First-principles data

HSE06+D3(BJ) gives C2Sb2O6S2 (C2/c) (at 6 GPa) a computed smallest direct gap of 2.520 eV.

HSE06+D3(BJ) gives SeO2 (P42/mbc) (+4.5% shear strain between [110] and [001]) a computed smallest direct gap of 5.281 eV and a median energy of the optical transitions of 8.551 eV.